DFT results

crystal, theory, dTS(C–C) of the breaking bond [Å], "rigid-slab imaginary frequency at the first-order saddle point, given as a positive number [cm-1]", net adsorbate charge at the transition state from Bader analysis [e], ZPVE correction to the forward barrier height [eV]
dissociation step *CCHCHCHC → *CHCHC + *CHC on the (100) facet of Ir, rev-vdW-DF2, 2.04, 508, -0.76, -0.10